Na2Nb2SeS3 [P3m1] was studied in r²SCAN shifted to the HSE06 gap, where its refractive index at long wavelengths equals 3.28, its electronic permittivity equals 10.8, its refractive index at 589 nm equals 4.35, its birefringence at long wavelengths equals 0.855, its birefringence at 589 nm equals 1.690 and its onset of direct absorption at 1 per μm equals 1.62 eV.